formula	space group	theory	magnetisation [T]
LaCeCu2O2S2	P4mm	r²SCAN	0.087
Li4Fe3Sb(PO4)4	P1	r²SCAN+U	0.11